DFT results

DFT (r2SCAN) predicts that a Ga atom (bonded to 4 O; 3.96 Å from the defect) at an O vacancy (charge 0; the missing O was bonded to 2 In and 1 Ga; nearest metals Ga at 1.4 Å, In at 1.7 Å, In at 2.3 Å, Ga at 3.3 Å and Zn at 3.8 Å) in a-InGaZnO4 at a low density of 4.75 g/cm³ (remark: such values missed their lab check; a learned potential made the glass) has a ⁷¹Ga QCC (C_Q) of 12.6 MHz and a quadrupole asymmetry parameter η of 0.69.